First-principles data

With r²SCAN, we obtain for ScTaC2 in Pnma a magnetization M of 0.00 μB/atom.